a free-standing (-111) film of 8 cation layers cut from monoclinic (P21/c) Hf0.5Zr0.5O2 (Hf and Zr in alternate planes, in-plane lattice relaxed, with areas as cut, bare) was studied in PBEsol on r2SCAN+rVV10 geometries (remark: not checked against measurements), where its γ_surf (mean of both faces) equals 1.10 J m⁻², its energy with respect to the bulk monoclinic (P21/c) phase equals 188.0 meV per cation and its absolute electrostatic potential energy difference between the vacuum regions on either side of the slab equals 0.04 eV.

Within r2SCAN+rVV10, the reaction H(g) → H(surface) on initially clean Si(100)-p(2×2) with buckled dimers after adsorption of 3.4 H atoms per nm² (1.18 nm^2 surface supercell) (remark: this method missed its lab check on metals) is found to have a mean reaction energy between zero coverage and this coverage of -3.40 eV.

the Co-doped Σ13 (510)[001] symmetric tilt GB in fcc Cu (taking the place of copper atoms, 3.07 solute atoms per square nanometre) was studied in PBEsol + Landauer transport (remark: the same calculation in r2SCAN missed its lab check on pure metals' clean boundaries; the functionals differ widely on the added resistance; what a magnetic solute adds depends strongly on the functional; may not be converged), where its segregation-induced change in GB specific resistance equals 0.193 fΩ m², its ASR (area-specific resistance) equals 0.304 fΩ m², its mean electron reflection probability equals 25.6 % and its area-normalised Landauer conductance, G/A equals 0.8423 ×10¹⁵ S/m².

Within LAK with a full core hole on r2SCAN geometries, an O atom (neighbours Ga at 1.91 Å (which has 5 O), Zn at 1.92 Å (4 O), In at 2.13 Å (5 O)) in amorphous InGaZnO4 with a low mass density of 5.53 g cm⁻³ (pristine, quenched model 2, 1 eV broadening, energies calibrated against the measured ZnO peak) (remark: such values missed their lab check; a learned potential made the glass) is found to have an O K-edge absorption onset at a cross section of 0.25 Mb of 531.31 eV, a center of mass of the O K-edge XAS spectrum between 528 and 548 eV of 538.79 eV, an O K-edge NEXAFS peak position (1st of 4) of 534.0 eV, a photon energy of O K-edge absorption peak 2 of 4 of 535.5 eV, an E_peak (O K-edge absorption, peak 3 of 4) of 541.0 eV and an energy of the 4th of 4 peaks in the oxygen K-edge X-ray absorption spectrum of 544.3 eV.

the Si-N cleavage reaction in silicon nitride wet etching by aqueous OH⁻ (model cluster Si(NHSiH3)(NH2)2-NH2) (extra explicit waters: 3, etchant: 1 M, mechanism: associative) was studied in PBE0-D3(BJ)/SMD//B3LYP-D4 (remark: this method missed its lab check; ωB97M-V's Si-N barriers are far below those from measured etch rates), where its activation free energy at 25 °C (largest rise from the reactants or any earlier minimum) equals 64.5 kJ/mol and its log₁₀(k_TST/s⁻¹) per bond (25 °C, [etchant] = 1 M) equals 1.5.

Within PBEsol ΔSCF on r2SCAN+rVV10 geometries, a C atom (bonded to 2 H, C and I) of intact adsorbed EtI on hydroxylated monoclinic HfO2(-111), with 2.3 terminal OH and 2.3 bridging OH per nm² (coverage 0.76 per nm²) (remark: its lab check passed, but had no case like this) is found to have a C 1s binding energy (referenced to the vacuum level of the adsorbate-free surface, calibrated to one measured line) of 290.76 eV.

neutral loss of CO on electron ionization of gaseous Fe(C4H6)(CO) (products: Fe(C4H6)⁺ + CO + 2 e⁻) (ligand: butadiene) was studied in PBE0-D3(BJ)//ωB97X-D3(BJ) (remark: not checked against measurements), where its thermochemical reaction threshold ΔE(0 K) equals 8.14 eV.

Within HSE06, the Ru interstitial in cubic aluminum phosphide (remark: a lower state may be missing; this method missed its lab check on levels) is found to have a ZPL energy for hole capture by the 0 charge state of 1.40 eV, a reorganisation energy λ for hole capture by a centre of charge 0 of 0.25 eV, an average phonon energy ⟨ħω⟩ for hole trapping at a defect of charge 0 of 42 meV, a lower-bound Huang-Rhys factor for capture of a hole by the defect with charge 0 of 6.1, a classical barrier height E_b for nonradiative h⁺ capture at q = 0 of 1.29 eV and a vertical emission energy for radiative hole capture by the 0 state of 1.15 eV.

gaseous SbH2(NEtMe)⁺ (doublet, cation of: (ethylmethylamido)dihydridoantimony) was studied in ωB97X-D3(BJ) (remark: the ion is at best metastable), where its Hirshfeld charge q(Sb) equals 0.49 e, its net Hirshfeld charge on each monatomic H ligand of the central Sb equals -0.02 e, its Hirshfeld group charge of the methylethylamido (NMeEt) ligand equals 0.53 e, its unpaired spin population on antimony from Hirshfeld analysis equals 0.06, its Hirshfeld spin on each terminal H bound directly to the central Sb equals 0.01 and its Hirshfeld spin population on the NEtMe ligand equals 0.91.

Within TASK, a stack of pseudomorphic GaP on Si(001) (interface index 1) (remark: not checked against measurements) is found to have a conduction band offset (CBM of GaP less that of Si) of 0.46 eV.

Within PBEsol on rescaled r2SCAN geometries, a freestanding [100]-oriented nanowire, 1.65 nm in diameter, of tungsten disilicide (WSi2) in I4/mmm (periodic W17Si34 cell of 51 atoms, current parallel to the wire, at 300 K) (remark: not checked against measurements; functionals differ widely on its moments; the k-mesh may miscount a channel) is found to have a ballistic conductance of 9.37 G₀, a ballistic conductance per unit cross-sectional area of 0.342 ×10¹⁵ S/m², an area-normalized ballistic conductance relative to bulk of 2.52 and a fraction of bulk conductivity at the same constant scattering time of 0.749.

Within LAK + Landauer transport, Cu in the Σ = 5 (210) symmetric tilt boundary of fcc Ir, tilt axis [001] (taking the place of iridium atoms, 1.21 solute atoms per square nanometre) (remark: the same calculation in r2SCAN missed its lab check on pure metals' clean boundaries; may not be converged) is found to have a segregation-induced change in GB specific resistance of 0.125 fΩ m², an ASR (area-specific resistance) of 0.609 fΩ m², a mean electron reflection probability of 55.2 % and an area-normalised Landauer conductance, G/A of 0.9052 ×10¹⁵ S/m².

Within r²SCAN, a Zn atom (bonded to 4 O; 3.92 Å from the defect) at interstitial H (charge +1; as a hydroxyl; nearest metals Ga at 2.4 Å, In at 2.4 Å, In at 2.7 Å, Zn at 2.8 Å and Zn at 3.0 Å) in amorphous In-Ga-Zn oxide (In:Ga:Zn = 2:1:2) (remark: not checked against measurements; a learned potential made the glass; without the cell's charged background, about 0.2 eV higher per unit of positive charge; with the core hole its sign may differ) is found to have an initial-state Zn 1s core-level binding energy shift relative to the Zn average in the defect-free film of 0.25 eV and a Zn 1s BE shift (initial state only, same atom, defective minus pristine) of 0.14 eV.

Within r2SCAN on r2SCAN+rVV10 geometries, a free-standing (0001) film of 3 cation layers cut from wurtzite (P63mc) ZnO (2×2 cell, with 2 × (OH⁻ added on the positive face and H⁺ added on the negative face) per 36 Å² cell) (remark: not checked against measurements; sensitive to the arrangement of H) is found to have a vacuum level on the side the polarization points toward minus that on the opposite side of -0.83 eV.

A Mg atom occupying a Si lattice site in beta-silicon nitride (charge 0, spin 1, about Cs symmetry, nucleus: Si with 4 N at 1.72 to 1.74 Å, 1.74 Å from the atom with the most spin) was studied in r2SCAN on HSE06 geometries (remark: the isotropic part lacks core polarization), where its ²⁹Si Fermi contact term equals 14.3 MHz and its silicon-29 dipolar hyperfine coupling constant (A∥ − A_iso)/2 equals -0.12 MHz.

An O atom (neighbours Ga at 1.84 Å (which has 4 O), Zn at 1.97 Å (4 O), In at 2.21 Å (6 O)) in amorphous multicomponent oxide with In, Ga and Zn cations in a mole ratio of 3:1:1 (pristine, quenched model 3, 1 eV broadening, energies calibrated against the measured ZnO peak) was studied in LAK with a full core hole on r2SCAN geometries (remark: not checked against measurements; a learned potential made the glass), where its O K-edge σ_abs at peak 1 of 4 equals 1.00 Mb, its oxygen K-edge photoabsorption cross section at peak 2 of 4 equals 0.72 Mb, its O K-edge absorption cross section at the 3rd of 4 peaks equals 0.71 Mb and its O K-edge XAS peak cross-section (peak 4 of 4) equals 0.62 Mb.

the dissociation of adsorbed CH3CHCH into adsorbed CH2CHCH and H on the N/Ti-terminated TiN(100) surface was studied in rev-vdW-DF2 (remark: not checked against measurements), where its reaction energy with each species adsorbed separately equals 1.07 eV.

Within ωB97M-V//ωB97X-D3(BJ), the gas-phase dissociation MoSCl2⁺ → MoSCl + Cl⁺ (remark: not checked against measurements) is found to have a dissociation energy D_0 of 8.26 eV.

Within B2GP-PLYP-D3(BJ)//ωB97X-D3(BJ), gaseous GaCl(OiPr) (name: chloro(isopropoxo)gallium) (remark: not checked against measurements) is found to have a vertical ionization energy of 8.41 eV, a vertical electron affinity (VEA) of 1.85 eV, an adiabatic electron affinity EA_ad of 2.67 eV and an E(neutral) − E(anion) at the anion's equilibrium geometry of 3.29 eV.

Within r²SCAN, an O atom (bonded to 2 In and 1 Ga; 3.04 Å from the defect) at interstitial H (charge -1; as a hydroxyl; nearest metals Ga at 2.4 Å, Ga at 2.5 Å, In at 2.6 Å, Zn at 3.0 Å and In at 3.1 Å) in amorphous multicomponent oxide with In, Ga and Zn cations in a mole ratio of 5:1:3 (remark: not checked against measurements; a learned potential made the glass; it may ionize in a larger cell; metals trap two of the electrons, and in HSE06 such forms are almost never as stable as charge +1; includes a lasting rearrangement of the glass; without the cell's charged background, about 0.2 eV higher per unit of positive charge; with the core hole its sign may differ) is found to have an initial-state O 1s core-level binding energy shift relative to the O average in the defect-free film of 0.06 eV and an O 1s BE shift (initial state only, same atom, defective minus pristine) of 0.18 eV.

Within r2SCAN-D4/SMD//B3LYP-D4 with no outer waters, the aqueous conversion of [Zn(H3SiO4)(OH)(H2O)4] (octahedral, singlet, ligand bound by 1 O, protonated at O ×3) to [Zn(H3SiO4)(OH)(H2O)2] (tetrahedral, singlet, ligand bound by 1 O, protonated at O ×3) (balanced by liquid water; ligand, in any protonation state: silicate) (remark: not checked against measurements) is found to have a standard Gibbs free energy change at 25 °C of -2.2 kJ/mol.

Within r2SCAN with HSE06 band edges, the Ru interstitial in c-indium oxide (remark: a lower state may be missing; a further charge may be stable) is found to have a lowest stable defect charge state of 0.00 e.

Sr2TiO4 in the Ruddlesden-Popper structure with lanthanum and sodium dopants on strontium sites (1 La and 1 Na in 4 formula units) (lowest arrangement found, stress-free, space group Cm, the ideal Ruddlesden-Popper cell's axes a ≤ b) was studied in r2SCAN+rVV10 (remark: not checked against measurements; the cell is polar, so this may be a frozen ferroelectric's response; includes local shifts around the defects), where its polarization estimated from nominal ionic charges equals 4.2 μC cm⁻².

Within PBE0-D3(BJ) on r2SCAN+rVV10 geometries, the reaction Ga-O + H2O → Ga-OH + H-O of one molecule with one Ga-O bond in vitreous Ga2O3 (bond selected as typical, Ga–O distance 1.84 Å, first shell of 5 O for the attacked Ga and 3 Ga for the leaving O, Ga–O–Ga angles involving the bond 99°, 129°) (remark: a learned potential made the glass) is found to have a calculated Γ-point band gap of the cell before the molecule is introduced of 4.38 eV and a calculated Γ-point band gap of the supercell in the pre-reaction complex of 4.44 eV.